Calculated properties

Q: What does r2SCAN give for antipolar orthorhombic (Pbca) HfO2 with Sn on 6.25% of the cation sites and uncompensated vacancies on 1.56% of the O sites (stress-free, one quasi-random Hf30Sn2O63 cell) (remark: not checked against measurements)?
A: The energy relative to the polar o-phase (Pca2_1) is -9.2 meV per formula unit.

Q: What does HSE06 give for a Si atom (bonded to 3 O at 1.61 to 1.72 Å and 1 N at 1.62 Å; 0.6 Å into the amorphous Si3N4 from the interface) in a stack of Al2O3 on Si3N4 (both amorphous) (remark: one small model of the interface)?
A: The q_IAO(Si) in the ground state is 1.68 e.

Task: estimate the r2SCAN on r2SCAN+rVV10 geometries result for the adsorbed product of the step O-WF5* + Si2H6 → O-WHF4* + SiH2(SiH3)F (earlier: WF6 binds at O-H and loses F as HF) on (101) face of alpha-cristobalite SiO2 carrying 4.9 hydroxyls per square nanometre as single silanols (θ = 0.61 nm⁻²) (remark: the product may have lower forms).
Answer: vacuum-level shift upon adsorption (vs. the adsorbate-free surface) 0.36 eV

Q: What does RPBE//rev-vdW-DF2 give for SiCH3 adsorbed on Ir(111) (remark: the same calculation in rev-vdW-DF2 missed its lab check)?
A: The ΔE_f (vs. CH4(g), SiH4(g), H2(g)) is -1.53 eV.